Computed values

r²SCAN+U predicts that VO2 (Pmma) has a nearest neighbours (V–O) of 1.76 Å.
r²SCAN with HSE06 band edges gives Lu6Ge4O17 (P2/c) a p type limit above valence band of 0.92 eV and a n type limit below conduction band of 1.13 eV.
r2SCAN gives 4H-SiC(10-10) (SiC termination above Si2C2) a surface energy of 3.19 J/m2. In the lab, SiC (hexagonal, P63mc) shows a mean surface energy of 3 J/m².
r²SCAN with HSE06 band edges gives a S vacancy in orthorhombic SrAg2SiS4 (I222) (in the growth that favours it most) (remark: further charges may be stable) a formation energy with Fermi level at valence band top (charge 0) of 1.62 eV.
r2SCAN gives the (001) surface of cobaltite (CoAsS) (S termination above Co, from the bulk band edges) an electron affinity of 4.55 eV.
r²SCAN with HSE06 band edges predicts that a C atom occupying an O lattice site in trigonal AlGeO3 (P-31m) has an emission width at 300 K (hole capture at charge -1) of 0.71 eV.
r2SCAN gives cubic Laves phase YFe2(100) (a half-occupied layer of Y termination above 2 Fe) an outer atoms move out from slab middle (Y) of 0.05 Å.
r2SCAN predicts that tetragonal SrCuTeF(101) (P4/nmm) (Te termination above CuF) has a theoretical gap at face of 1.47 eV.